Simulation summary

Q: What does HSE06 give for B substituting for Al (9-fold site) in RuAl3 (space group P42/mnm) (1 in 24) (remark: doubtful: it includes the strain energy of another functional's geometry)?
A: The energy of substitution is 2.5 eV.

Q: What does HSE06 give for the point defect Be_Co in L12 CoPt3 (1-in-8 replacement)?
A: The energy of substitution is 0.3 eV.

Q: What does rMS-RPBEl give for the point defect S_i× in CoS2O6F2 (space group P-3, No. 147) (supercell size: 33 atoms)?
A: The net spin magnetisation per cell is 9 Bohr magnetons and the maximum local spin moment is 2.724 Bohr magnetons.

Task: estimate the r2SCAN result for BaAu4As2 (0 1 0) (space group C2/m, No. 12) (film thickness 13.2 Å).
Answer: surface formation energy 0.7 J m-2

Task: estimate the MACE-MPA-0 (machine-learned potential) result for Ge substituting for Ga in Hf5Ga (space group Cmmm) (1 in 6).
Answer: energy of substitution -0.2 eV

Q: What does r2SCAN give for HgZnSn2Sb4 (space group I-4)?
A: The a is 6.443 angstrom and the length of lattice vector c is 12.81 angstrom.

Task: estimate the MS1 result for a neutral N vacancy (site 2 of 8) in Sc3GaAl4N8 (space group Cm) (32-atom cell) (remark: doubtful).
Answer: net spin magnetisation per cell 0.499 Bohr magnetons and maximum local spin moment 0.073 Bohr magnetons

Q: What does PET-MAD-S 1.6 (machine-learned potential) give for chalcopyrite CuBSe2 (1 1 0) (film thickness 5.6 Å)?
A: The surface formation energy is 0.3 J m-2.